crystal	symmetry	theory	volume [Å³ per atom]
Mg$_4$ZrSnSi$_2$N$_8$	P1	PET-OMAD-S (machine-learned potential)	12.2